DFT (r2SCAN) run on Ca5MgSe6 (space group Cm) finished: volumetric mass density = 2.875 g cm⁻³, avg. NN distance rNN = 2.727 Å, a = 7.878 Å, lattice constant b = 13.74 Å, cell length c = 7.877 Å, ∠(a, c) of the conventional cell = 108.9 deg
DFT-LDA run on Sn3Si6C (space group Imm2), at p = 1 GPa finished: DOS near EF (about ±0.2 eV) = 0.129 states/eV per atom
PET-MAD-S 1.6 (machine-learned potential) run on SnSi (space group Amm2) finished: maximum zone-centre phonon frequency ω_max of the modelled cell = 437.3 cm⁻¹
hybrid DFT (HSE06) run on SrMgS2O8 (space group R-3) (remark: without LO-TO splitting) finished: highest-frequency Γ mode without LO–TO splitting = 1204 cm⁻¹
DFT (PBEsol) run on Mg2AlNbO6 (space group Fm-3m) finished: average electron effective mass = 0.31 mₑ
N12 run on TaNb2Mo2Rh (space group I4mm), at p = 12 GPa finished: average volume per atom = 15 A^3/atom
Stillinger-Weber (force field) run on Zn6S3Se2Te (space group P3m1), under biaxial strain of +1.5% in the (0001) plane, other dimensions fixed finished: energy relative to the unstrained structure = 7.111 meV/atom, average of the two in-plane principal stresses (tension taken as positive) = 3.273 GPa
hybrid DFT (HSE06) run on HfCu5Al4 (space group P4/mmm) finished: E_f = -0.2 eV atom⁻¹
DFT (r2SCAN) run on Mn4GaAl (space group Cmmm), -3.6% biaxial strain in the (001) plane finished: maximum first-shell bond length around gallium = 2.761 Å, out-of-plane strain ε⊥ for the (001) orientation = 2.344 %
DD-r2SCANH run on La2S2Se (space group Immm) finished: computed band gap = 3.6 eV
Stillinger-Weber (force field) run on Cd3Hg2Se2Te3 (space group R3m) (remark: without LO-TO splitting) finished: highest-frequency Γ mode without LO–TO splitting = 243 cm⁻¹
DFT (PBEsol) run on Ga2Al2AsSb3 (space group R3m) finished: c44 = 27.67 GPa, Poisson's ratio νH in the Hill approximation = 0.266, empirical-model Hv = 4.623 GPa, longitudinal wave velocity of the polycrystalline aggregate = 4.471 km/s, polycrystalline transverse sound velocity = 2.526 km/s, θD^el = 277.4 K